{"compound": "LaYSc2O6", "space_group": "Pm, #6", "method": "SCAN", "remark": "doubtful", "direction-averaged hole mass mh (harmonic mean) [m_0]": 2.357}